Simulation summary

splitting of surface-bound SiOC(CH3)(CHC(CH3)(O)) into surface-bound acac and one Si adatom on the (111) face of Pt, acac: acetylacetonate by RPBE//rev-vdW-DF2 (remark: not checked against measurements) => ΔEr (each adsorbed species calculated separately) 0.66 eV
HfO2/SiO2 on Si(001), Si atom (bonded to 1 O at 1.61 Å and 3 Si at 2.33 to 2.35 Å; bonded to the added O; 7.5 Å into the Si from the Si/SiO2 interface at the channel's upper face) at interstitial O (charge 0; 6.5 Å into the Si from the Si/SiO2 interface at the channel's upper face) in a stack by HSE06 (remark: one small model of the interface) => ground-state intrinsic atomic orbital (IAO) charge on the silicon atom 0.57 e
gas-phase reaction Ru(cyclo[CHCHCHCHN])(EtCp) + Si(NH2)4 → Ru(cyclo[CHCHCHCHN])(NHSi(NH2)3) + EtCpH, second reactant: a molecular model of an amino group; surface modeled: silicon nitride; EtCpH: 1-ethylcyclopentadiene by ωB97X-D3(BJ) => Ru–C interatomic distance for the bond that reacts in the first reactant 2.16 Å, Mayer bond order of the first reactant's reacting ruthenium–carbon bond 2.51, Hirshfeld stockholder charge of the first reactant's ruthenium atom 0.31 e, length of the reacting H–N bond in the second reactant 1.01 Å, Mayer bond index for the H-N bond that reacts in the second reactant 0.95
Al(CH3CH(CH2)CH3)2Cl* → Al(CH3CH(CH2)CH3)2* + Cl* on the Al-terminated Ni2Al3(10-11) surface by RPBE//rev-vdW-DF2 (remark: this method puts whole depositions too far uphill) => ΔEr (each adsorbed species calculated separately) -0.34 eV